DFT results

crystal, method, remark, adsorption energy from the free atom (negative if bound) [eV]
isolated W adatom on Ru(0001) whose top layer contains In at a fraction of 1/4, RPBE, the same calculation in r2SCAN+rVV10 missed its lab check on metal adatoms; the added element's arrangement is assumed, -6.138